Calculated properties

In3AlP3As (P3m1, #156), +1.5% strain along [0001], no Poisson relaxation by DFT-LDA (remark: doubtful: the gap is so narrow that the bands may be inverted) => electron effective mass m* 0.04 m0
strontium lead bromide (SrPbBr4) (P4/nmm, #129), 8 GPa by DFT-LDA => calculated smallest valence-to-conduction band gap at the same k-point 2.086 eV
tantalum niobium sulfide (TaNbS5) (Amm2, #38) by DFT (PBEsol) => atomic volume 23.8 Å^3/atom
potassium lanthanum niobium oxide (KLaNb2O6) (P4/mmm, #123), +0.5% (100) biaxial strain by MACE-MPA-0 (machine-learned potential) => energy relative to the unstrained structure 0.740 meV atom⁻¹, direction-averaged in-plane stress σ_ip (positive for tension) 1.737 GPa